Computed values

At the PBEsol level, geikielite (magnesium titanium trioxide) (-1.5% [0001] uniaxial strain) shows an energy difference ΔE with respect to the unstrained lattice of 1.814 meV atom⁻¹ and a tension-positive uniaxial stress of -3.507 GPa.
At the optB88-vdW level, β-cristobalite silicon(IV) oxide [I-42d, tetragonal] (+1% [110] uniaxial strain) shows an energy difference ΔE with respect to the unstrained lattice of 0.177 meV atom⁻¹ and a tension-positive uniaxial stress of 0.365 GPa.
According to r2SCAN, monoclinic CaBiS2Br [C2/m, monoclinic] (+3% (010) biaxial strain, out-of-plane dimension fixed) has an energy difference ΔE with respect to the unstrained lattice of 9.371 meV atom⁻¹ and a direction-averaged in-plane stress σip (positive for tension) of 1.618 GPa.
According to r2SCAN, orthorhombic BeZn4Se3Te2 [Imm2, orthorhombic] ([010] axis strained by -1.5%, remaining dimensions unchanged) has an energy difference ΔE with respect to the unstrained lattice of 1.866 meV atom⁻¹ and a tension-positive uniaxial stress of -1.699 GPa.
According to LDA, tetragonal Mg2Sc2Ni [I4/mmm, tetragonal] (-2% equibiaxial strain in (001)) (remark: doubtful) has an energy difference ΔE with respect to the unstrained lattice of 3.955 meV atom⁻¹.
At the LDA level, hcp gold (-0.5% [11-20] uniaxial strain) (remark: doubtful: the k-mesh, or the interpolation on it, may be too coarse) shows an energy difference ΔE with respect to the unstrained lattice of 0.169 meV atom⁻¹ and a tension-positive uniaxial stress of -0.680 GPa.
According to r2SCAN, hexagonal ScInSe2 [P63/mmc, hexagonal] (+1% equibiaxial strain in (0001)) has an energy difference ΔE with respect to the unstrained lattice of 1.426 meV atom⁻¹ and a direction-averaged in-plane stress σip (positive for tension) of 0.887 GPa.
According to r2SCAN+D4, trigonal Ca2SF2 [P-3m1, trigonal] (shear strain of +1.5% between the [0001] and [1-100] directions) has an energy difference ΔE with respect to the unstrained lattice of 0.628 meV atom⁻¹ and a stress in shear of 0.781 GPa.
According to LDA, monoclinic CsI2 [C2/m, monoclinic] (shear strain of +2.25% between the [010] and [100] directions) has an energy difference ΔE with respect to the unstrained lattice of 0.212 meV atom⁻¹ and a stress in shear of 0.062 GPa.
According to PET-OMAD-S (machine-learned potential), rhombohedral In7P6Sb [R3m, rhombohedral] (shear strain of +4.5% between the [1-100] and [11-20] directions) has an energy difference ΔE with respect to the unstrained lattice of 4.671 meV atom⁻¹ and a stress in shear of 1.260 GPa.
According to HSE12, ZnSiAs2 [R3m] (+1% biaxial strain in the (11-20) plane) has an energy difference ΔE with respect to the unstrained lattice of 1.838 meV atom⁻¹ and a direction-averaged in-plane stress σip (positive for tension) of 1.335 GPa.
At the r2SCAN level, tetragonal LaYV2O8 [I-4, tetragonal] (-3% equibiaxial strain in (100)) shows an energy difference ΔE with respect to the unstrained lattice of 14.26 meV atom⁻¹ and a direction-averaged in-plane stress σip (positive for tension) of -6.139 GPa.
At the rVV10 level, tetradymite-type Bi2Te2Se (-1.5% [1-100] uniaxial strain) shows an energy difference ΔE with respect to the unstrained lattice of 1.197 meV atom⁻¹ and a tension-positive uniaxial stress of -0.748 GPa.
According to r2SCAN, BeZnSe2 [P-4m2] (+2% uniaxial strain along [001], other dimensions held) has an energy difference ΔE with respect to the unstrained lattice of 2.545 meV atom⁻¹ and a tension-positive uniaxial stress of 2.139 GPa.
At the PBEsol level, tetragonal ScInN2 [P-4m2, tetragonal] (+1.5% [001] uniaxial strain) shows an energy difference ΔE with respect to the unstrained lattice of 0.699 meV atom⁻¹ and a tension-positive uniaxial stress of 1.106 GPa.
According to optPBE-vdW, trigonal Sn3Pt2S8Se2 [P3m1, trigonal] (-0.5% [11-20] uniaxial strain) has an energy difference ΔE with respect to the unstrained lattice of 0.220 meV atom⁻¹ and a tension-positive uniaxial stress of -0.584 GPa.
According to PET-OMat-S (machine-learned potential), monoclinic plumbic oxide [C2/m, monoclinic] ([010] axis strained by +3%, remaining dimensions unchanged) has an energy difference ΔE with respect to the unstrained lattice of 8.200 meV atom⁻¹ and a tension-positive uniaxial stress of 5.374 GPa.
At the PET-OMat-S (machine-learned potential) level, wurtzite zinc monoxide [P63mc, hexagonal] (shear strain of +4.5% between the [1-100] and [11-20] directions) shows an energy difference ΔE with respect to the unstrained lattice of 3.297 meV atom⁻¹ and a stress in shear of 1.875 GPa.
According to PET-MAD-S 1.6 (machine-learned potential), tetragonal cadmium monosulfide [P42/mnm, tetragonal] (-1.2% [110] uniaxial strain) has an energy difference ΔE with respect to the unstrained lattice of 0.417 meV atom⁻¹ and a tension-positive uniaxial stress of -0.406 GPa.
At the AM05 level, AlB2P2As [I-4m2] (+1% biaxial strain in the (001) plane) shows an energy difference ΔE with respect to the unstrained lattice of 2.188 meV atom⁻¹ and a direction-averaged in-plane stress σip (positive for tension) of 2.307 GPa.
According to PBEsol, cubic barium fluosilicate [Fm-3m, cubic] (+1.5% equibiaxial strain in (001)) has an energy difference ΔE with respect to the unstrained lattice of 3.305 meV atom⁻¹ and a direction-averaged in-plane stress σip (positive for tension) of 1.721 GPa.
According to PET-OMat-S (machine-learned potential), hexagonal PtNi5 [P-6m2, hexagonal] (-1.5% equibiaxial strain in (0001)) has an energy difference ΔE with respect to the unstrained lattice of 6.946 meV atom⁻¹ and a direction-averaged in-plane stress σip (positive for tension) of -6.495 GPa.
According to PBEsol, BaCu3O4 [Cmmm] (+4.5% uniaxial strain along [001]) (remark: doubtful) has an energy difference ΔE with respect to the unstrained lattice of 5.243 meV atom⁻¹ and a tension-positive uniaxial stress of 2.550 GPa.
According to PBEsol, rhombohedral MgCd4S5 [R3m, rhombohedral] (-3.6% equibiaxial strain in (11-20)) has an energy difference ΔE with respect to the unstrained lattice of 16.83 meV atom⁻¹ and a direction-averaged in-plane stress σip (positive for tension) of -3.012 GPa.